formula  symmetry  case  theory  remark  result
Nb3Ru2Mo4  #164  -  GGA-PBEsol  -  lowest optical phonon at the zone centre (negative if imaginary) 114.1 cm⁻¹; resistivity from phonons at 300 K (in the basal plane) 47.19 μΩ cm; resistivity from phonons at 300 K (along c) 29.65 μΩ cm; electron-phonon coupling constant λ 0.917; electrons' mean free path at 300 K 2.529 nm
Mg3Au2Zn  #123  -  PET-OMAD-S (machine-learned potential)  -  shear modulus (Hill average) 29.81 GPa; Young's modulus (Hill average) 78.73 GPa; elastic constant C11 88.59 GPa; elastic constant C12 68.96 GPa; elastic constant C13 62.95 GPa; elastic constant C33 90.54 GPa
AgAl5  #123  -  optB88-vdW  -  volume 17 Å³/atom
ε-FeSi-type nickel monosilicide  -  -1.2% uniaxial strain along [111]  GGA-PBEsol  -  lowest optical phonon at the zone centre (negative if imaginary) 116.6 cm⁻¹
RbKCaPbO4  #10  -  GGA-PBEsol  doubtful  mean electronic relative permittivity 4.300; long-wavelength refractive index (mean over directions) 2.074
BaIr3B2  #191  -  GGA-PBEsol  without LO-TO splitting  highest zone-center phonon frequency 631 cm-1
MoNiRu  P-6m2  -  GGA-PBEsol  -  lowest optical phonon at the zone centre (negative if imaginary) 93.91 cm⁻¹
RhAuAg4  #47  -  N12  -  net magnetic moment 0.1 μB/atom